| Crystal | Case | Theory | Remark | Result |
|---|---|---|---|---|
| the gas-phase reaction CH3CH2OH + Si(NH2)(OSiH3)3 → NH3 + Si(OSiH3)3(OCH2CH3) | second reactant: a molecular model of an amino group on oxide; surface modeled: silicon oxynitride | PBE0-D3(BJ)//ωB97X-D3(BJ) | not checked against measurements | activation enthalpy at 298 K (from separated reactants, singlet path) 50.6 kJ/mol |
| an isolated pair of neutral Mo and Ir atoms | lowest electronic state found, relative to the separate atoms | scalar-relativistic ωB97M-V | not checked against measurements; lacks spin-orbit coupling, which matters here | interaction energy (1.1 Å apart) 141.1 eV; interaction energy (1.2 Å apart) 84.44 eV; interaction energy (1.3 Å apart) 49.36 eV; interaction energy (1.4 Å apart) 27.76 eV; interaction energy (1.5 Å apart) 14.58 eV; interaction energy (1.6 Å apart) 6.661 eV |